Calculated properties

P substituting for Si near the interface of nitrided SiO2 with 4H-SiC(11-20), 2.2 Å on the 4H-SiC side of interface 1 | r2SCAN (remark: one site in one model; shallow levels aren't counted) | stable charge across the gap of 4H-SiC: 1 e